- CsO3Cl (R3m), on the lattice of RbO3Cl: r2SCAN meta-GGA polycrystalline shear modulus in the Voigt-Reuss-Hill approximation 15.33 GPa, E_VRH 40.28 GPa, stiffness matrix element C11 68.98 GPa, stiffness matrix element C12 33.55 GPa, stiffness matrix element C13 24.58 GPa
- NaNbSe2 (P63/mmc): PET-OMAD-S (machine-learned potential) polycrystalline shear modulus in the Voigt-Reuss-Hill approximation 37.37 GPa, E_VRH 94.14 GPa, stiffness matrix element C11 131.3 GPa, stiffness matrix element C12 46.29 GPa, stiffness matrix element C13 34.19 GPa, stiffness matrix element C33 102.5 GPa